Computed values

CaCu$_{4}$Si$_{3}$ (space group P4/mmm, No. 123) | LDA | density of states within about 0.4 eV of the Fermi energy 0.366 states/eV per atom